Simulation summary

| Crystal | Symmetry | System | Functional | Remark | Result |
|---|---|---|---|---|---|
| GaInTe2 | R-3m, No. 166 | (11-20)-oriented surface, 6.3 Å thick | PBE | - | WF 4.2 eV |
| GaIn5As6 | Cm, No. 8 | (010)-oriented surface, 6.5 Å thick | r2SCAN | doubtful: it includes the strain energy of another functional's geometry | surface energy 0.6 J m⁻² |
| Mo2Zr2C3Si | P63mc, No. 186 | - | optB88-vdW | - | DOS within ~0.4 eV of EF 0.387 states/eV per atom |
| AlInO3 | P63/mmc, No. 194 | neutral vacancy on the In sublattice (V_In), 30 atoms/cell | PBE | - | net spin magnetic moment per cell 2.998 μ_B; largest local spin magnetic moment μ_spin 0.278 μ_B |
| monoclinic Cu2GeS3 | Cc | - | PBE | - | cell volume per atom 19 Å^3/atom |
| 4H-elemental silver | P63/mmc, No. 194 | (0001)-oriented surface, 7.3 Å thick | PBE | - | DOS within ~0.2 eV of EF 0.302 states/eV per atom |
| calcium monosilicide | - | slab cut parallel to the (001) plane, roughly 8 Å in thickness, outermost Ca sites occupied by La | PBE | - | WF 2.6 eV |
| 2H-WSSe | - | freestanding sheet, 1-layer-thick film | LDA | doubtful | valence band maximum below the vacuum level 5.4 eV |